| formula | symmetry | case | theory | remark | result | measured |
|---|---|---|---|---|---|---|
| delafossite AgAlO2 | R-3m | (11-20) surface, 8.7 Å film | HSE06@PBE | - | theoretical smallest direct gap 2.667 eV | - |
| Zn$_2$CdS$_2$Se | P3m1 | Zn-site Au (next to 3 S and 1 Se), 1 in every 8 substituted | PBEsol | doubtful | net spin moment of the cell 0.441 μB; largest spin moment on one atom 0.091 μB | - |
| Zn$_{17}$Lu$_2$ | R$\bar{3}$m | Zn-site Al (10-fold site), 1 in every 34 substituted | PBEsol | - | substitution energy 0.09 eV | - |
| 15R-silicon carbide | - | Si-site P (site 4 of 5), 1 in every 20 substituted | GFN1-xTB (tight binding) | - | theoretical widest gap near the Fermi level 2.171 eV; theoretical gap between filled and empty levels 0.000 eV | undoped SiC (15R, R3m): band gap 3.0 eV (indirect) |
| TiGe$_2$O$_6$ | C2 | (001) facet, t$_{film}$ = 11.7 Å | PBE | - | ionization potential 8.23 eV | - |
| GaInP$_2$ | P3m1 | (11$\bar{2}$0) facet, t$_{film}$ = 4.0 Å | PBEsol | doubtful: it includes the strain energy of another functional's geometry | surface energy 0.55 J/m2 | - |
| SnTi$_2$O$_6$ | C222 | - | PBE | doubtful | hole mass (harmonic mean over directions) 2.795 m_e | - |
| SnGe$_3$ | P$\bar{3}$m1 | (10$\bar{1}$0) facet, H-capped slab of thickness 10.8 Å | PBEsol | - | electron affinity 4.01 eV | - |
| Pt$_3$SSe$_5$ | P3m1 | - | r2SCAN | - | density of states within about 0.4 eV of the Fermi level 0.199 states/eV per atom | - |
| MoW$_2$NbS$_8$ | Cm | - | r²SCAN+D3(BJ) | - | formation energy -1.07 eV/atom | - |
| HZO | Cmmm | (010) facet, t$_{film}$ = 10.4 Å | MACE-MPA-0 (machine-learned potential) | - | surface energy 0.92 J/m2 | - |
| HfZr4C2N3 | Cm | neutral N vacancy (site 3 of 3), 30-atom cell, from the pure elements | PET-OMat-S (machine-learned potential) | - | formation energy 3.35 eV | - |